First-principles data

Q: What does LDA give for the Cd₃SSe₂(10-10) surface [P6₃mc] (7.3 Å thin film)?
A: The IP is 5.86 eV.

Q: What does r2SCAN give for the Ba₂CdP₂(110) surface [Cmc2₁] (12.9 Å thin film)?
A: The IP is 2.58 eV.

Q: What does PBEsol give for the CdHgS₂(100) surface [P-4m2] (18.6 Å thin film)?
A: The IP is 5.69 eV.

Q: What does vdW-DF3-opt2 give for the (100) surface of In2Ga3P5 [I-4m2] (7.9 Å film)?
A: The IP is 5.34 eV.

Q: What does LDA give for a (11-20) film of InAl2NAs2 (about 8 Å thick (on the ordered crystal's own axes))?
A: The IP is 5.41 eV.

Task: estimate the PBEsol result for the (110) surface of Ba2Ta2O7 [C2/m] (6.2 Å film).
Answer: IP 6.05 eV

Task: estimate the HSE06 result for the K₅H₄F(100) surface [Immm] (7.8 Å thin film).
Answer: IP 4.09 eV

Task: estimate the rev-vdW-DF2 result for a 2D sheet of Hf₂ZrS₄Te₂ [C2/m] (thickness 1 layer).
Answer: IP 5.12 eV

Task: estimate the r2SCAN result for the (100) surface of InSeO3F [P21/m] (8.4 Å film).
Answer: IP 7.95 eV

Task: estimate the SCAN result for the RbNaS(100) surface [P4/nmm] (7.0 Å thin film).
Answer: IP 3.81 eV

Task: estimate the r2SCAN+rVV10 result for the CsPb₂Cl₅(100) surface [Immm] (4.3 Å thin film).
Answer: IP 6.47 eV

Q: What does r2SCAN give for a 2D sheet of Sn₂S₃Te [Pmc2₁] (thickness 1 layer) (remark: doubtful)?
A: The IP is 5.80 eV.

Q: What does r2SCAN give for the Cd₄ZnSTe₄(100) surface [Imm2] (6.7 Å thin film) (remark: doubtful: the cells may differ in a second way, such as a distortion that only some of them made, so their differences needn't come from the stated change)?
A: The IP is 5.37 eV.

Task: estimate the HSEsol result for the (11-20) surface of Hg2Zn2SeTe3 [P3m1] (6.6 Å film).
Answer: IP 5.91 eV

Task: estimate the HSE06 result for the Cs₂LaAgI₆(10-10) surface [P-3m1] (14.5 Å thin film).
Answer: IP 5.74 eV

Task: estimate the PBEsol result for the Cd₃Se₂Te(010) surface [Imm2] (13.2 Å thin film).
Answer: IP 5.37 eV